Compound	Functional	DOS within ~0.2 eV of EF [states/eV per atom]	Mean Fermi velocity ⟨vF⟩ [10⁵ m/s]
1T-TiSe2	r2SCAN+D3(BJ)	0.222	3.231